Calculated properties

[HSE06] carbon substituting for oxygen together with added hydrogen near the amorphous Al2O3/amorphous InGaZn4O7 interface, 0.3 Å into the amorphous Al2O3 from interface 1 (remark: one site in one model; shallow levels aren't counted; the passivant doesn't stay bonded at the defect; a nearby site is lower; a lower state of another sort isn't counted; includes a wider rearrangement of the stack): thermodynamically stable charge state with E_F at the valence band maximum of amorphous InGaZn4O7 = 7 e, most stable charge state when E_F lies at the CBM of a-InGaZn4O7 = -1 e